Simulation summary

Calculations on an As dangling bond (backed by two Ga and one In) with added F near the interface of Al2O3 on In0.5Ga0.5As(110) (1.0 Å into the In0.5Ga0.5As from interface 2, the lower (110) face of In0.5Ga0.5As against Al2O3) with TASK (remark: one site in one model; shallow levels aren't counted; a lower structure may be missing; the passivant also bonds to other atoms; the passivant doesn't stay bonded at the defect; the defect moves or rebonds away from this site) yield a stable charge state q at EF = EV (In0.5Ga0.5As) of 0.00 e and a stable charge state at the CBM of In0.5Ga0.5As of -2 e.